According to optB86b-vdW on r2SCAN geometries, dissolved Au in TiC in Fm-3m (rich limits set by the pure elements or spontaneous vacancies, ignoring other compounds) (remark: the same calculation in r2SCAN missed its lab check) has an equilibrium activation energy Q for diffusion via C vacancies in the Ti-rich limit, measured from its lowest-energy site of 3.01 eV and an activation energy for C-vacancy-mediated diffusion at equilibrium under C-rich conditions, referenced to the most stable site of 3.87 eV.